DFT results

HSE06 predicts that VO (Pbcm) has a calculated least direct gap of 3.45 eV, a density of 5.64 g/cm³ and an energy above competing phases of 14 meV/atom. Measurements on VO (Fm-3m) find a density of 5.758 g/cm³.

HSE06 gives Mg$_{2}$Si$_{2}$AsP$_{3}$ (C2) a calculated least direct gap of 1.93 eV, a density of 2.64 g/cm³ and an energy above competing phases of 3 meV/atom.

HSE06 gives BaSi6N8 (Imm2) a calculated least direct gap of 4.93 eV.

HSE06 gives Li3YMn2Zr2N6 (Cm) a calculated least direct gap of 2.62 eV.

HSE06 gives La$_{2}$I$_{2}$Br (C2/m) a calculated least direct gap of 0.84 eV and a calculated band gap with spin-orbit coupling of 0.63 eV.

HSE06 predicts that ordered ZnSb$_{0.5}$As$_{0.5}$ (P2$_{1}$2$_{1}$2$_{1}$) has a calculated least direct gap of 0.90 eV.

r2SCAN+rVV10 predicts that CuTiTeO$_{5}$ (P$\bar{1}$) has a calculated least direct gap of 1.33 eV.

HSE06 predicts that CuNiO$_{2}$ (C2/m) has a calculated least direct gap of 3.65 eV, a density of 6.66 g/cm³ and an energy above competing phases of 18 meV/atom.